crystal  symmetry  system  theory  remark  heat of formation [eV atom⁻¹]
Pd2AgZn6  P-62m  -  r²SCAN+SOC  doubtful: it includes the strain energy of another functional's geometry  -0.23
BaAu2SnSb  I-4m2  -  DFT-LDA  doubtful: it includes the strain energy of another functional's geometry  -0.55
Au3Cu7  C2/m  -  hybrid DFT (HSE06)  doubtful: it includes the strain energy of another functional's geometry  -0.06
ordered Pb4CdTe1.5S0.5Se3  Pm  -  GAM  doubtful: it includes the strain energy of another functional's geometry  -0.28
Ca2Mg2Cu  R-3m  -  hybrid DFT (HSE06)  doubtful: it includes the strain energy of another functional's geometry  -0.04
Hg2Mg7ZnSe2Te8  Cm  -  PET-OMat-S (machine-learned potential)  -  -0.74
CdSbTe2Cl  C2/m  -  hybrid DFT (HSE06)  -  -0.48
ordered Cd0.2Zn0.8S0.4Se0.6  R3m  -  hybrid DFT (HSE06)  -  -0.87
ordered WSe1.5Te0.5  Pm  two-dimensional structure, 1 ML  SevenNet-l3i5 (machine-learned potential)  doubtful: it includes the strain energy of another functional's geometry  -0.40
Ti5Zn2Ga5  C2/m  -  hybrid DFT (HSE06)  -  -0.39
VFe2S4  Cm  -  DFT (r2SCAN)  doubtful: a missing or small moment may come from starting with too little spin, or none  -0.64
Ti4AlCNO  Imm2  -  DFT (r2SCAN)  -  -1.64
MgPt2Al  I4/mmm  -  hybrid DFT (HSE06)  doubtful: it includes the strain energy of another functional's geometry  -1.09
ordered Sc4Al0.5In0.5BiN2  Imm2  -  PET-OMAD-S (machine-learned potential)  -  -1.30
Au8Ag3Ga2  Cmmm  -  hybrid DFT (HSE06)  doubtful: it includes the strain energy of another functional's geometry  -0.04
Sc3NiAl5  P-62m  -  DFT-LDA  doubtful: it includes the strain energy of another functional's geometry  -0.59